DFT results

Within DFT-PBE, a (111)-oriented surface of fcc Au (12.0 Å slab) is found to have a mean density of states in a window of roughly ±0.2 eV centred on EF of 0.312 states/eV per atom.

A (11-20)-oriented surface of CdLiO2 in R-3m, No. 166 (8.0 Å slab) was studied in DFT-PBEsol, where its mean density of states in a window of roughly ±0.2 eV centred on EF equals 0.892 states/eV per atom.

A (110)-oriented surface of osbornite (TiN) (8.9 Å slab) was studied in DFT (r2SCAN), where its mean density of states in a window of roughly ±0.2 eV centred on EF equals 0.378 states/eV per atom.

Within DFT (LDA), a (100)-oriented film of WTa (thickness of about 10 Å, with substitution of the outermost Ta by Ti) is found to have a mean density of states in a window of roughly ±0.2 eV centred on EF of 1.230 states/eV per atom.

Within DFT-PBEsol, a (001)-oriented surface of orthorhombic PtSi (14.8 Å slab) is found to have a mean density of states in a window of roughly ±0.2 eV centred on EF of 0.350 states/eV per atom.

Within DFT (LDA), a (100)-oriented surface of Cu5Ni in C2/m, No. 12 (6.1 Å slab) is found to have a mean density of states in a window of roughly ±0.2 eV centred on EF of 0.442 states/eV per atom.

The (10-10) surface of CoAg in R-3m (3.9 Å film) was studied in DFT (r2SCAN), where its mean density of states in a window of roughly ±0.2 eV centred on EF equals 0.749 states/eV per atom, its electron spin polarization in an energy window around EF equals -62.15 % and its maximum site-projected spin moment equals 2.115 Bohr magnetons.

Au3Mg2 in P-3m1 was studied in DFT (LDA), where its mean density of states in a window of roughly ±0.2 eV centred on EF equals 0.304 states/eV per atom.

Within DFT (LDA), CoCuSn2 in P-3m1 is found to have a mean density of states in a window of roughly ±0.2 eV centred on EF of 0.661 states/eV per atom and an average vF of 5.203 10⁵ m/s.

Within DFT-PBEsol, C40 TaGe2 is found to have a mean density of states in a window of roughly ±0.2 eV centred on EF of 0.384 states/eV per atom.

Within DFT-PBE, a (110) film of PtAl (about 13 Å thick, with Ge for the outermost Al) is found to have a mean density of states in a window of roughly ±0.2 eV centred on EF of 0.397 states/eV per atom.

Within DFT-PBE, a (110)-oriented surface of Co2VSi in Fm-3m, No. 225 (4.0 Å slab) is found to have a mean density of states in a window of roughly ±0.2 eV centred on EF of 0.932 states/eV per atom and a maximum site-projected spin moment of 0.277 Bohr magnetons.

In in R-3m, No. 166 was studied in DFT-PBE, where its mean density of states in a window of roughly ±0.2 eV centred on EF equals 0.416 states/eV per atom and its average vF equals 14.74 10⁵ m/s.

A (11-20)-oriented surface of Ca2N in R-3m, No. 166 (5.3 Å slab) was studied in DFT-PBEsol, where its mean density of states in a window of roughly ±0.2 eV centred on EF equals 0.620 states/eV per atom.

A (100)-oriented surface of WHf in Cmmm, No. 65 (10.0 Å slab) was studied in DFT-PBEsol, where its mean density of states in a window of roughly ±0.2 eV centred on EF equals 1.369 states/eV per atom.

Within AM05, Heusler SnFe2Ti (remark: doubtful) is found to have a mean density of states in a window of roughly ±0.2 eV centred on EF of 0.145 states/eV per atom.

Within DFT (r2SCAN), a (11-20)-oriented surface of GeSi3C3Sn in R3m, No. 160 (5.0 Å slab) is found to have a mean density of states in a window of roughly ±0.2 eV centred on EF of 0.275 states/eV per atom.

Within DFT-PBE, a (0001)-oriented film of ordered In0.25Al0.75 (thickness of about 8 Å, with substitution of the outermost In by Cd) (remark: doubtful) is found to have a mean density of states in a window of roughly ±0.2 eV centred on EF of 0.565 states/eV per atom.

A (0001)-oriented surface of AgLi2P in P63/mmc, No. 194 (7.6 Å slab) was studied in DFT-PBEsol, where its mean density of states in a window of roughly ±0.2 eV centred on EF equals 0.084 states/eV per atom.

A (110)-oriented surface of Zr2HfN3 in I4/mmm, No. 139 (6.9 Å slab) was studied in DFT (LDA), where its mean density of states in a window of roughly ±0.2 eV centred on EF equals 0.317 states/eV per atom.

Within DFT-PBEsol, a (100)-oriented surface of PdCo3 in Imm2, No. 44 (6.4 Å slab) is found to have a mean density of states in a window of roughly ±0.2 eV centred on EF of 1.277 states/eV per atom, an electron spin polarization in an energy window around EF of -74.23 % and a maximum site-projected spin moment of 1.976 Bohr magnetons.

Within DFT-PBEsol, the (11-20) surface of HfWN2 in P-6m2 (5.8 Å film) is found to have a mean density of states in a window of roughly ±0.2 eV centred on EF of 0.652 states/eV per atom.

Within DFT-PBE, Ru3Ga4 in C2/m is found to have a mean density of states in a window of roughly ±0.2 eV centred on EF of 0.747 states/eV per atom.

Within WC, the (100) surface of WAlBi in I4mm (8.8 Å film) is found to have a mean density of states in a window of roughly ±0.2 eV centred on EF of 0.554 states/eV per atom.

Within DFT-PBEsol, a (010)-oriented surface of IrWO4 in Cmmm, No. 65 (10.0 Å slab) is found to have a mean density of states in a window of roughly ±0.2 eV centred on EF of 0.421 states/eV per atom.

A (11-20)-oriented surface of TiS in P-6m2, No. 187 (8.1 Å slab) was studied in DFT-PBEsol, where its mean density of states in a window of roughly ±0.2 eV centred on EF equals 0.928 states/eV per atom.

A (001)-oriented surface of Al4Ni3 in C2/m, No. 12 (18.6 Å slab) was studied in RPBE, where its mean density of states in a window of roughly ±0.2 eV centred on EF equals 0.400 states/eV per atom.

Within vdW-DF-cx, PdPtSi in I-4m2, No. 119 is found to have a mean density of states in a window of roughly ±0.2 eV centred on EF of 0.445 states/eV per atom and an average vF of 6.806 10⁵ m/s.

A (110) film of Hf2Au (about 9 Å thick, with Cd for the outermost Au) was studied in DFT (r2SCAN), where its mean density of states in a window of roughly ±0.2 eV centred on EF equals 0.967 states/eV per atom.

Within DFT-PBEsol, rock-salt ScN in Fm-3m, No. 225 is found to have a mean density of states in a window of roughly ±0.2 eV centred on EF of 0.031 states/eV per atom.

Within DFT (r2SCAN), the (0001) surface of Nb3Te4 in P63/m (9.1 Å film) is found to have a mean density of states in a window of roughly ±0.2 eV centred on EF of 0.917 states/eV per atom.

A (010)-oriented surface of SnCuAg2 in P21/m, No. 11 (9.1 Å slab) was studied in DFT-PBE, where its mean density of states in a window of roughly ±0.2 eV centred on EF equals 0.270 states/eV per atom.